We ran r2SCAN+rVV10 on tetragonal ordered Hg0.5Cd0.5Te [I-42d, #122] and found that its E_form is -0.3 eV atom⁻¹.
When orthorhombic vanadium manganese boride (VMn2B4) [Immm, #71] is calculated with r²SCAN, the E_form is -0.6 eV atom⁻¹.
When monoclinic Ag-In-Sn compound Ag5InSn [P21/m, #11] is calculated with r²SCAN, the E_form is 0.0 eV atom⁻¹.
We ran revTPSS on monoclinic calcium nickel germanide (CaNiGe) [P21/c, #14] and found that its E_form is -0.5 eV atom⁻¹.
When trigonal chromium titanium telluride (Cr3TiTe8) [P-3m1, #164] is calculated with r2SCAN+rVV10, the E_form is -0.5 eV atom⁻¹.
We ran r2SCAN+rVV10 on tetragonal Sc-Mg-Ru compound Sc2Mg3Ru [P4/mmm, #123] and found that its E_form is -0.3 eV atom⁻¹.
We ran r²SCAN on Sr16TaNb7O24N8 [Amm2] and found that its E_form is -2.7 eV atom⁻¹.
When orthorhombic Mn-Pd compound Mn3Pd5 [Cmmm, #65] is calculated with r²SCAN, the E_form is -0.5 eV atom⁻¹.
We ran r²SCAN on Al15Ge16O45(BO3) [P3] and found that its E_form is -2.4 eV atom⁻¹.
We ran r2SCAN+rVV10 on Heusler LiRhGa2 and found that its E_form is -0.6 eV atom⁻¹.
We ran r²SCAN on orthorhombic Cd3 S2 Se1 [Fdd2, #43] and found that its E_form is -0.8 eV atom⁻¹.
When monoclinic La1 O9 Sb3 [P21/m, #11] is calculated with r²SCAN, the E_form is -2.0 eV atom⁻¹.
When ZrAs [Fm-3m] (no spin) is calculated with r2SCAN+rVV10, the E_form is -1.3 eV atom⁻¹.
We ran HSE06+D3 on NaGe2N3 [Cmc21] and found that its E_form is -0.4 eV atom⁻¹.
We ran r²SCAN on L12 TaCo3 and found that its E_form is -0.1 eV atom⁻¹.
When tetragonal Ag2 Al1 B1 Se4 [I-4, #82] is calculated with r²SCAN, the E_form is -0.4 eV atom⁻¹.
When orthorhombic Si2 Te1 [Cmcm, #63] is calculated with r2SCANh, the E_form is 0.0 eV atom⁻¹.
When orthorhombic Rb-Bi compound Rb2Bi3 [Immm, #71] is calculated with r2SCAN+rVV10, the E_form is -0.4 eV atom⁻¹.
We ran HSE06 on orthorhombic lanthanum yttrium telluride (LaYTe3) [Pnma, #62] and found that its E_form is -1.8 eV atom⁻¹.
We ran PBEsol on Ti3WC4 [R-3m] and found that its E_form is -0.7 eV atom⁻¹.
When monoclinic ordered Sc0.25In0.75N [Cm, #8] is calculated with r²SCAN, the E_form is -0.5 eV atom⁻¹.
When AgCr7N16 [Amm2] is calculated with r²SCAN, the E_form is 0.0 eV atom⁻¹.
When monoclinic Cu1 Ga1 O1 S1 [P21/c, #14] is calculated with r²SCAN, the E_form is -1.1 eV atom⁻¹.
When orthorhombic palladium telluride (Pd2Te) [Pnma, #62] is calculated with r2SCAN+rVV10, the E_form is -0.3 eV atom⁻¹.